{"compound": "4-atom Cu cluster on bare Si0.5Ge0.5(100), with buckled dimers (p(2×2))", "system": "most favorable adsorption geometry found, cluster unreacted with the surface", "method": "rev-vdW-DF2", "remark": "the same calculation in r2SCAN+rVV10 missed its lab check", "E_b = [n E_adatom/slab − E_cluster/slab − (n − 1) E_slab]/n [eV]": 0.57, "E_form per atom (vs. bulk metal) [eV]": 0.57, "E_bind per atom, free-atom reference (positive = stable) [eV]": 3.03, "fragmentation energy into adsorbed clusters of 2 and 2 atoms [eV]": 0.54}
{"compound": "non-crystalline SiOₓ of composition x = 1.75 (Si40O70 cell)", "system": "one H2O molecule", "method": "transition-state theory on PBE0-D3(BJ) on r²SCAN+rVV10 geometries", "remark": "not checked against measurements; the glass is a bond-switching model; uncertain by an order of magnitude or more; a real film may be far more permeable", "log10 of the permeability coefficient in mol/(m·s·Pa) at infinite dilution and 200 °C, median over 5 simulation cells": -20.4, "log10 of the permeability coefficient in mol/(m·s·Pa) at infinite dilution and 400 °C, median over 5 simulation cells": -18.8, "log10 of the permeability coefficient in mol/(m·s·Pa) at infinite dilution and 900 °C, median over 5 simulation cells": -17.1}
{"compound": "SiH2Cl adsorbed on Si-terminated CoSi2(111) precovered with 4.0 (Cp) per nm²", "system": "A = 1.49 nm²", "method": "RPBE//rev-vdW-DF2", "remark": "the same calculation in rev-vdW-DF2 missed its lab check on clean surfaces; the surface itself rearranges", "formation energy relative to SiH4(g), HCl(g) and H2(g) [eV]": 0.36}
{"compound": "amorphous 1:1:4 indium-gallium-zinc oxide", "system": "In atom (bonded to 5 O; 3.82 Å from the defect) at an O vacancy (charge 0; the missing O was bonded to 4 Zn; nearest metals Zn at 1.5 Å, Zn at 1.8 Å, Zn at 1.9 Å, Zn at 2.8 Å and Zn at 3.3 Å)", "method": "HSE06 on r²SCAN geometries", "remark": "such values missed their lab check, which had only other elements; a learned potential made the glass", "¹¹⁵In NQCC (C_Q) [MHz]": 259}
{"compound": "bare molybdenum(110)", "system": "(ethylcyclopentadienyl)(pyrrolyl)ruthenium adsorbed, supercell area of 1.12 nm²", "method": "RPBE//r²SCAN+rVV10", "remark": "not checked against measurements; the adsorbed molecule has a nearly broken bond", "molecular adsorption energy (negative if bound) [eV]": -1.60}
{"compound": "reaction Rh(Cp)* + H* → Rh* + CpH* on Rh(211)", "method": "optB88-vdW//rev-vdW-DF2", "remark": "this method puts whole depositions too far uphill", "reaction energy for separately adsorbed reactants and products [eV]": 0.34}
{"compound": "YF3(010)", "system": "reaction Y(CH3)2* + F* + Al(CH3)3(g) → Y(CH3)3* + AlF(CH3)2(g) at a top Y atom (originally bonded to 8 F), 1.66 nm² cell", "method": "RPBE//r²SCAN+rVV10", "remark": "not checked against measurements", "ΔE_uptake of the ligand [eV]": 2.14}
{"compound": "SiH3Br(a) → SiH3(a) + Br(a) on the Si-terminated (110) face of Mo5Si3", "method": "RPBE//rev-vdW-DF2", "remark": "the barrier may be too low, as DFT didn't follow the whole path; it probably has a faster way to split", "forward barrier E_a,fwd, referenced to the adsorbed reactant [eV]": 0.67, "transition-state energy referenced to the vapour-phase reactant [eV]": 0.11}